crystal; symmetry; method; result; measured
MnTi4S8; P-3m1; r2SCAN+rVV10; "density 3.51 g/cm³; energy above competing phases 73 meV/atom; cohesive energy 5.13 eV/atom; states at Fermi level 0.26 per eV per atom"; -
NbGaGe; Cmcm; r2SCAN+rVV10; "density 8.07 g/cm³; energy above competing phases 16 meV/atom; cohesive energy 5.00 eV/atom; states at Fermi level 0.24 per eV per atom"; -
TiCo4Ge3; P4/mmm; r2SCAN; "density 8.56 g/cm³; energy above competing phases 118 meV/atom; cohesive energy 4.59 eV/atom; states at Fermi level 0.23 per eV per atom"; -
Ta11WSi24; C2; PBEsol; "density 9.24 g/cm³; energy above competing phases 7 meV/atom; states at Fermi level 0.39 per eV per atom"; -
orthorhombic BaZn2As2; -; r2SCAN; "density 5.99 g/cm³; energy above competing phases -113 meV/atom; cohesive energy 2.98 eV/atom"; -
InAs; -; r2SCAN; "density 5.53 g/cm³; energy above competing phases -310 meV/atom; cohesive energy 3.02 eV/atom"; density = 5.667 g/cm³ (zincblende), cohesive energy = 549 kJ/mol, or 2.85 eV per atom (zinc blende)
RbMnGaF6; Pnma; r2SCAN; "density 4.09 g/cm³; energy above competing phases -18 meV/atom; cohesive energy 4.34 eV/atom"; -
Mg2Ga2SeS4; P3m1; r2SCAN+rVV10; "density 3.53 g/cm³; energy above competing phases 8 meV/atom; cohesive energy 3.94 eV/atom"; -
TiV2; I4/mmm; r2SCAN; "density 5.38 g/cm³; energy above competing phases -17 meV/atom; cohesive energy 4.69 eV/atom; states at Fermi level 1.02 per eV per atom"; -
Cu2B2SeS3; C2; r2SCAN; "density 4.57 g/cm³; energy above competing phases 21 meV/atom; cohesive energy 4.31 eV/atom"; -
Ca5Rh2; C2/c; r2SCAN; "density 3.43 g/cm³; energy above competing phases -17 meV/atom; cohesive energy 3.38 eV/atom; states at Fermi level 0.49 per eV per atom"; -
HfPt12Pb3; P4/mmm; r2SCAN; "density 19.29 g/cm³; energy above competing phases 42 meV/atom; cohesive energy 5.58 eV/atom; states at Fermi level 0.25 per eV per atom"; -